reaction Br2 + GaCl2(PH2)(H2O) → PH2Br + GaBrCl2(H2O) in aqueous solution, undissociated solutes at 1 mol L⁻¹ in pure water, no explicit solvent molecules / LC-ωPBE-D3(BJ)/SMD//B3LYP-D4 (remark: checked against only a few measurements) / Gibbs energy of reaction at 25 °C: -192.0 kJ/mol
the aqueous reaction CH3C(O)OOH + Si(GeH3)4 → CH3COOH + Si(GeH3)3(OGeH3), undissociated molecules at 1 mol/L in pure water, no explicit solvent / ωB97M-V/SMD//B3LYP-D4 (remark: checked against only a few measurements) / Gibbs energy of reaction at 25 °C: -402.5 kJ/mol / electronic energy of reaction: -405.4 kJ/mol